formula, space group, case, functional, result
TiVW, P4/nmm, "(100) surface, 7.7 Å film", LDA, density of states within about 0.2 eV of the Fermi energy 0.999 states/eV per atom
calcium metavanadate, C2/m, "Cr substituting for vanadium, 25% Cr-doped", r²SCAN+SOC, total magnetic moment per cell 1 μ_B; largest local spin magnetic moment μ_spin 1.000 μ_B; largest magnitude of the atomic orbital moment μL 0.007 μ_B